Simulation summary

* Cd2MgZnS3Te (Pm): PET-MAD-S 1.6 (machine-learned potential) formation energy per atom -0.97 eV per atom
* CaCo2P2 (I4/mmm), neutral Ca vacancy, 25-atom cell: GGA-PBE electronic density of states near the Fermi level (within about 0.4 eV) 0.634 states/eV per atom, spin polarization ratio near the Fermi energy 16.62 %, maximum spin magnetic moment on a single atom 0.523 μB
* Au3Ag(010) (No. 12), d_slab = 8.6 Å: MACE-MPA-0 (machine-learned potential) surface formation energy 0.88 J m⁻²
* NbRuCuAl (No. 47), V_Cu⁰, 32-site supercell, all Δμ = 0 relative to the elemental phases: MACE-MPA-0 (machine-learned potential) (remark: doubtful: it relaxed to a cell whose proportions differ from the given one's by over 8%) formation energy E_f 0.99 eV
* YBi2O4Cl (P4/mmm), Ti substituting for Bi, 1 in 8: r²SCAN M_tot per cell 1 μB, maximum spin magnetic moment on a single atom 0.744 μB
* CaMgRb2F6 (Fm-3m): GGA-PBE (remark: doubtful: the cell and its end members may not have kept one structure) energy relative to the composition-weighted average of MgRbF3 and CaRbF3 in their Pm-3m forms -10.45 meV per atom
* chromium(III) bromide, ultrathin sheet: PBE+rVV10L+U valence band maximum below the vacuum level 6.74 eV
* CoCuAl (No. 107): r²SCAN (remark: doubtful: it includes the strain energy of another functional's geometry) formation energy per atom -0.14 eV per atom
* Al3GaBAs5 (No. 160): PBEsol+D3 (remark: doubtful: it includes the strain energy of another functional's geometry) energy relative to the composition-weighted average of Ga4BAs5 and Al4BAs5 in their R3m forms 5.242 meV per atom
* lithium niobite (No. 194): GGA-PBEsol lattice parameter along the a axis 2.892 Å, unit-cell edge length c 10.39 Å, ρ_calc 5.818 g/cm³, mean NN distance 2.110 Å, minimum distance between any two atoms 2.105 Å [experiment: a = 2.906, c = 10.447 Å (hexagonal, X-ray powder diffraction)]
* In3Al2P4Sb (No. 8): PET-OMat-S+D3(BJ) (machine-learned potential) Debye characteristic temperature from elastic data 306.0 K
* SnSiO4(010) (No. 65), d_slab = 9.7 Å: HSE06@PBE valence band maximum below the vacuum level 8.28 eV